Computed values

According to PBEsol, Mg3PdGa2Al3 (P-62m) (remark: without LO-TO splitting) has a highest phonon wavenumber at q = 0 (without LO–TO splitting) of 302 cm^-1.

According to vdW-DF-cx, the (010) face of strontium orthosilicate (Fddd) (7.6 Å film) (remark: doubtful: it includes the strain energy of another functional's geometry) has a specific surface energy of 1.5 J m-2.

At the HSE06 level, the (100) face of CaHfIr (P4/nmm) (6.7 Å film) (remark: doubtful: it includes the strain energy of another functional's geometry) shows a specific surface energy of 1.3 J m-2.

According to r²SCAN, the (10-10) surface of Ti2TaC2N (P-3m1) (10.6 Å film) has a workfunction of 4.1 eV.

At the HSE06 level, the (110) face of CaPtPdIn (F-43m) (4.7 Å film) (remark: doubtful: it includes the strain energy of another functional's geometry) shows a specific surface energy of 0.5 J m-2.

According to r²SCAN, a Cd dopant on an Ag site (Cd(Ag)) in KAgSe (P4/nmm) (1 in 8) has a substitutional energy of 0.4 eV.

At the HSEsol level, the (111) face of Ca6Mg2N (Fm-3m) (17.7 Å film) shows a density of states N(E) averaged over approximately EF ± 0.2 eV of 0.645 states/eV per atom.

According to r²SCAN, Y2LuScS6 (C2/m) has a V/N of 22 A^3/atom.